Simulation summary

Compound  System  Functional  Result
gaseous Ru(CO)(tBu-dad)⁻  anion of: carbonyl(1,4-di-tert-butyl-1,4-diazabutadiene)ruthenium  ωB97M-V//ωB97X-D3(BJ)  ground-state spin multiplicity (2S + 1) 2
gaseous Ni((CH3)3CNH)Cl  -  ωB97M-V//ωB97X-D3(BJ)  spin multiplicity of the ground state 3
gaseous Cu((CH3)3CNH)(acac)  acac: acetylacetonate  ωB97M-V//ωB97X-D3(BJ)  spin multiplicity of the ground state 2
gaseous MoCl(NCMe)2  name: bis(acetonitrile)chloromolybdenum  ωB97M-V//ωB97X-D3(BJ)  ground-state spin multiplicity (2S + 1) 2